First-principles data

crystal, space group, case, functional, remark, result
HfAg3NaS4, P-43m, "[001], [110] shear strain component = +1.12%", DFT (PBEsol), without LO-TO splitting, highest phonon wavenumber at q = 0 (without LO–TO splitting) 371 cm⁻¹
Cu2AgPd3, P-3m1, -, PET-OMat-S (machine-learned potential), -, "single-crystal elastic constant C44 44.41 GPa; Voigt-Reuss-Hill Poisson ratio ν_VRH 0.337; isotropic aggregate VP 4.446 km s⁻¹; speed of sound (shear waves, polycrystal) 2.204 km s⁻¹; elastic Debye temperature θD 301.0 K"
SnIn2ZnP4, I-42m, -, DFT (PBEsol), -, volume 23.8 Å3/atom
GaInMg4P2N8, Pm, -, hybrid DFT (HSE06), -, calculated VBM–CBM gap 3.63 eV
Ga2La4O, I4/mmm, -, hybrid DFT (HSE06), -, lowest Γ-point phonon frequency excluding acoustic modes (imaginary reported as negative) 11.17 cm⁻¹
FeReB2, Amm2, using the MnFeB2 cell parameters, optB88-vdW, -, DOS within ~0.2 eV of EF 0.699 states/eV per atom; ⟨vF⟩ 3.000 10⁵ m/s; DOS spin polarization near EF -38.45 %; maximum local spin moment 1.155 μ_B
CdSiN2, I-42d, under 15 GPa pressure, PBEsol+U, -, calculated VBM–CBM gap 2.18 eV
ScGa2AlN4, Amm2, -, MACE-MPA-0 (machine-learned potential), -, volume 12.1 Å3/atom
Ru2LaSrGe2, P4mm, -, hybrid DFT (HSE06), doubtful: it includes the strain energy of another functional's geometry, enthalpy of formation -0.68 eV/atom
HgPb3Se2Te2, R3m, -, rSCAN, doubtful: it includes the strain energy of another functional's geometry, enthalpy of formation -0.43 eV/atom
ZrNbCGe, P-6m2, -, hybrid DFT (HSE06), -, calculated VBM–CBM gap 0.00 eV
GaY2Si, Pm, -, DFT (PBEsol), doubtful: it relaxed to a cell whose proportions differ from the given one's by over 8%, volume 22.1 Å3/atom
LuLaS2, P4/mmm, -, DFT (PBEsol), -, single-crystal elastic constant C13 23.62 GPa; single-crystal elastic constant C33 250.6 GPa; single-crystal elastic constant C44 17.63 GPa; intraband plasma frequency ωp (isotropic average) 6.249 eV; in-plane Drude plasma frequency 6.200 eV; c-axis Drude plasma frequency 6.345 eV
HgCd4SeTe4, Imm2, -, DFT (r2SCAN), -, calculated VBM–CBM gap 0.62 eV
ZrNbV2N4, Pmm2, -, DFT (PBEsol), without LO-TO splitting, highest phonon wavenumber at q = 0 (without LO–TO splitting) 687 cm⁻¹
WNbB2, Pmc21, -, SG4, -, DOS within ~0.2 eV of EF 0.372 states/eV per atom
Ag3RbSe2, P-3m1, -, PET-MAD-S 1.6 (machine-learned potential), -, arithmetic mean of the Voigt and Reuss shear moduli 8.72 GPa; aggregate Young's modulus Y (VRH) 22.07 GPa; single-crystal elastic constant C11 32.37 GPa; single-crystal elastic constant C12 12.74 GPa; single-crystal elastic constant C13 11.23 GPa; single-crystal elastic constant C33 15.92 GPa
Y2SiGeO7, P21/m, -, DFT (PBEsol), -, "isotropic aggregate VP 6.280 km s⁻¹; speed of sound (shear waves, polycrystal) 3.473 km s⁻¹; elastic Debye temperature θD 488.6 K"
LiMgCa, I4mm, -, DFT (PBEsol), -, lowest Γ-point phonon frequency excluding acoustic modes (imaginary reported as negative) 156.0 cm⁻¹; 300 K lattice-scattering resistivity in the basal plane 14.33 micro-ohm cm; phonon-limited electrical resistivity ρc at 300 K 16.65 micro-ohm cm; λep 0.294; conduction-electron mean free path at 300 K 10.12 nm
Ga2AgAu2, P-3m1, -, DFT (LDA), -, calculated VBM–CBM gap 0.00 eV
Al3InN4, P3m1, -, DFT (r2SCAN), -, "lowest Γ-point phonon frequency excluding acoustic modes (imaginary reported as negative) 98.72 cm⁻¹; direction-averaged lattice contribution to the thermal conductivity at 300 K 98.35 W/(m·K); 300 K lattice thermal conductivity (LTC) transverse to the c axis 126.9 W/(m·K); κL,c(300 K) 41.27 W/(m·K); isotopically pure lattice thermal conductivity κ_pure at 300 K, averaged over x, y and z 98.94 W/(m·K)"
zirconium ditelluride (ZrTe2), R-3m, [11-20] axis strained uniaxially by +2.4%, HSE06+D3(BJ), without LO-TO splitting, highest phonon wavenumber at q = 0 (without LO–TO splitting) 231 cm⁻¹
AuRu, Fddd, -, optB86b-vdW, -, DOS within ~0.4 eV of EF 1.080 states/eV per atom
Al6CuAg3, P-3m1, -, SevenNet-l3i5 (machine-learned potential), -, "single-crystal elastic constant C44 18.97 GPa; Voigt-Reuss-Hill Poisson ratio ν_VRH 0.410; isotropic aggregate VP 4.471 km s⁻¹; speed of sound (shear waves, polycrystal) 1.749 km s⁻¹; elastic Debye temperature θD 232.5 K"